Calculated properties

| compound | system | method | remark | result |
|---|---|---|---|---|
| amorphous HfO2 with 6.7 F per nm² | Ta atom (bonded to 5 Cl, and to F of the surface) of intact adsorbed TaCl5, coverage 0.84 per nm² | r2SCAN ΔSCF on r2SCAN+rVV10 geometries | its lab check passed, but had no case like this; one small patch, and a learned potential made the glass; the surface is metastable, as it has a lower form; its calibration, in a metal, may not carry over; less sure, as electrons probably drifted into a level that the hole pulls down; less sure for a transition metal in a compound | Ta 4f7/2 binding energy (referenced to the vacuum level of the adsorbate-free surface, calibrated to one measured line) 33.58 eV |
| bare cubic TaN(100), distorted | surface Ta atom (bonded to 5 N, and to I of the adsorbate; 0.6 Å below the adsorbate-free surface's top heavy atom; one of 2 alike) beside reacted HI (split into I (on Ta) and H (on Ta)), coverage 0.65 per nm² | RPBE ΔSCF on r2SCAN+rVV10 geometries | its lab check passed, but had no case like this; the thin slab distorts; the surface is metastable, as it has a lower form; the slab is probably too thin, so it may be 0.4 eV off; its calibration, in a metal, may not carry over; other products may be lower | Ta 4f7/2 binding energy (referenced to the Fermi level, calibrated to one measured line) 23.67 eV |
| bare Ta(110) | surface Ta atom (bonded to 10 Ta, and to Mo and Cl of the adsorbate; level with the adsorbate-free surface's top heavy atom) beside reacted MoCl5 (split into Mo (on Ta) and 5 × Cl (on Ta)), coverage 0.81 per nm² | r2SCAN ΔSCF on r2SCAN+rVV10 geometries | its lab check passed, but had no case like this; other products may be lower | Ta 4f7/2 binding energy (referenced to the Fermi level, calibrated to one measured line) 21.91 eV; Ta 4f7/2 core-level shift with respect to the substrate line 0.35 eV; ΔBE_initial(Ta 4f7/2) vs. substrate peak 0.27 eV; final-state relaxation term in BE(Ta 4f7/2) − BE(substrate Ta 4f7/2) 0.08 eV |